Simulation summary

Q: What does r2SCAN+rVV10 give for a Ta atom occupying a vanadium lattice site (6-fold site) in HfNbV₂O₈ in #8 (1 in 6)?
A: The mean density of states in a window of roughly ±0.4 eV centred on E_F is 0.084 states/eV per atom, the spin polarization near the Fermi level is 98.14 %, the net spin magnetic moment per cell is 9 μ_B and the maximum local spin moment is 1.658 μ_B.